Calculated properties

We ran mBEEF on high-pressure clinoenstatite (MgSiO3) (C2/c) (+2% biaxial strain in the (100) plane, other dimensions held) and found that its median of the optical transition energies is 13.63 eV.